Simulation summary

| Crystal | Symmetry | Case | Method | Remark | Result |
|---|---|---|---|---|---|
| Na3PuO4 | Fmmm | neutral Ar interstitial, 32-atom cell | LDA+U | - | total magnetic moment per cell 12 μB; maximum local spin moment 2.956 μB |
| LiLa2RuO6 | P21/c, monoclinic | neutral Li on the La site (Li(La)), cell size N_atoms = 40 | r2SCAN meta-GGA | not the ground state | total magnetic moment per cell 10 μB; maximum local spin moment 1.626 μB |
| Cs3CdBr5 | I4/mcm | neutral Cs vacancy (10-fold site), 36-atom cell | DFT (PBEsol) | - | total magnetic moment per cell 1 μB; maximum local spin moment 0.194 μB |
| CrIn2SbO8 | Cmmm, orthorhombic | substitutional S impurity at the O site (S(O)) (next to 1 Cr), 1 in every 16 substituted | r2SCAN+rVV10 | - | total magnetic moment per cell 2 μB; maximum local spin moment 1.433 μB |
| Cd3HgZn3S7 | R3m | neutral Cd vacancy (site 2 of 3), 42-atom cell | DFT-LDA | doubtful: the moment doesn't fit the electron count, so bands are partly filled on this k-mesh | total magnetic moment per cell 0.999 μB; maximum local spin moment 0.270 μB |
| Sn2TiO4 | P42/mbc, tetragonal | substitutional Fe impurity at the Sn site (Fe(Sn)), 1 in every 8 substituted | DFT (PBEsol) | - | total magnetic moment per cell 4 μB; maximum local spin moment 3.148 μB |
| magnesium metavanadate | C2/m, monoclinic | substitutional H impurity at the O site (H(O)) (2-fold site), 1 in every 36 substituted | DFT (PBEsol) | - | total magnetic moment per cell 1 μB; maximum local spin moment 0.610 μB |
| 3R-silver indium oxide | - | substitutional vanadium impurity at the In site, 1 in every 7 substituted | AK13 | - | total magnetic moment per cell 2 μB; maximum local spin moment 1.969 μB |
| Pd6NiCu | C2/m, monoclinic | neutral Pd vacancy (V(Pd)) (next to 3 Cu, 1 Ni and 8 Pd), cell size N_atoms = 32 | WC | doubtful | total magnetic moment per cell 8.651 μB |
| Hf2ZrV2Se10 | C2/m, monoclinic | substitutional P impurity at the Se site (P(Se)) (next to 2 Hf and 1 V), doped with 10% phosphorus | HSEsol | - | total magnetic moment per cell 1.717 μB; maximum local spin moment 1.739 μB |
| GaAl3N3P | Amm2, orthorhombic | neutral P vacancy (V(P)), cell size N_atoms = 64 | DFT (PBEsol) | doubtful: the moment doesn't fit the electron count, so bands are partly filled on this k-mesh | total magnetic moment per cell 0.778 μB; maximum local spin moment 0.028 μB |
| MoVSe3Te | P3m1, trigonal | substitutional Bi impurity at the vanadium site (Bi(V)), 1 in every 4 substituted | HSEsol | - | total magnetic moment per cell 4.354 μB; maximum local spin moment 1.497 μB |
| BaTiAs2O8 | P-3, trigonal | substitutional N impurity at the O site (N(O)) (4-fold site), 1 in every 24 substituted | MN15-L | - | total magnetic moment per cell 1 μB; maximum local spin moment 0.638 μB |
| MgFePO5 | P1 | neutral H interstitial, 32-atom cell | DFT (PBEsol) | doubtful: it relaxed to a cell whose proportions differ from the given one's by over 8% | total magnetic moment per cell 0.134 μB; maximum local spin moment 3.449 μB |
| KCd2F5 | Immm, orthorhombic | neutral Cd vacancy (V(Cd)), cell size N_atoms = 32 | DD-PBE0 | - | total magnetic moment per cell 2 μB |
| Na2CdSnCl6 | R3, rhombohedral | neutral Cd on the Na site (Cd(Na)) (site 2 of 2), cell size N_atoms = 30 | DFT (PBEsol) | - | total magnetic moment per cell 1 μB; maximum local spin moment 0.351 μB |